{"formula": "ordered SnS0.8Se1.2", "sg": "P3m1", "case": "Sb incorporated on the Sn sublattice (site 4 of 5), 1 in 15", "xc": "HSE06+D3(BJ)", "calculated energy of the lowest unoccupied state relative to the highest occupied state [eV]": 0.000}
{"formula": "Ti4Ru5Al", "sg": "P4/mmm", "case": "(101) surface, 6.0 Å film", "xc": "DFT-HSE06", "E_vac − E_F [eV]": 3.46}